DFT results

crystal	symmetry	system	theory	remark	result
one Ta adatom on free-standing monolayer h-BN with a four-atom hole (one N and its three neighbours) whose 6 rim atoms each carry one H	-	-	rev-vdW-DF2 on r2SCAN+rVV10 geometries	not checked against measurements	trans-sheet penetration energy barrier measured from the as-landed position 0.71 eV
dissociative electron attachment to gas-phase CH$_2$FCN yielding F⁻ and CH$_2$CN	-	parent molecule: fluoroacetonitrile	B2GP-PLYP-D3(BJ)//ωB97X-D3(BJ)	not checked against measurements	thermodynamic threshold (T = 0 K) 0.80 eV
c-Si	-	Ru in an interstitial position (Ru$_\text{i}$), charge 0, spin 1, about Td symmetry, nucleus: Ru with 10 Si at 2.43 to 2.74 Å, part of the defect and with the most spin	DFT-HSE06	-	local spin population from Voronoi analysis 1.142 electrons; local s-channel spin population (PAW-sphere projection) 0.004 electrons; N$_d$↑ − N$_d$↓ in the atom's PAW sphere 1.077 electrons
calcium nickel phosphide (CaNi$_2$P$_2$)	I4/mmm	-	PBEsol + Boltzmann transport	the same calculation in r2SCAN missed its lab check	phonon-limited electrical resistivity along a at 295 K 16.1 micro-ohm cm; electron-phonon resistivity at 295 K along [001] 8.07 micro-ohm cm; phonon-limited electrical resistivity at 295 K, averaged over directions 12.1 micro-ohm cm
clean W(110)	-	reaction HfCp(NMe2)3 → Hf(C5H5)(NMe2)2* + NMe2* (HfCp(NMe2)3 = (cyclopentadienyl)tris(dimethylamido)hafnium) at a full inhibitor layer of butylamine (bound by BuNH2 → C4H10N* + ½ H2; 6.1 per nm²), 1.48 nm² supercell, gas pressure 10 Pa	transition-state theory on optB88-vdW//r2SCAN+rVV10	not checked against measurements; a surface atom is drawn up, over an unknown barrier; from a constrained structure, not a true saddle; the final products' energy is unknown; with estimated vibrations	log10 of the net rate per site in s⁻¹ at 150 °C, ignoring competing reactions -125.1; log10 of the net rate per site in s⁻¹ at 250 °C, ignoring competing reactions -102.5; log10 of the net rate per site in s⁻¹ at 350 °C, ignoring competing reactions -87.2
molybdenum phosphide (MoP$_4$)	C2/c	r²SCAN geometry, a < c < b setting	PBEsol + Boltzmann transport with a constant mean free path	the same calculation in r2SCAN missed its lab check; a component's sign depends on the scattering that is assumed	orientation-averaged normal Hall coefficient at 295 K (low field, negative for n-type conduction) -24.4 ×10⁻¹⁰ m³/C
gas-phase dissociative electron attachment e⁻ + ZnMe(nBu) → Zn(nBu)⁻ + CH3	-	-	CCSD(T)//ωB97X-D3(BJ)	not checked against measurements	thermodynamic threshold (T = 0 K) 2.33 eV
a Ge dangling bond (backed by three Ge) near the interface of nitrided GeO2 on Ge(001)	-	0.9 Å into the Ge from interface 1, total charge 0, reaction: Ge• + H2 → Ge-H + H	HISS	one path at one site in one model; the released atom ends up bonded, not free; not checked against measurements	activation energy of the forward reaction 1.14 eV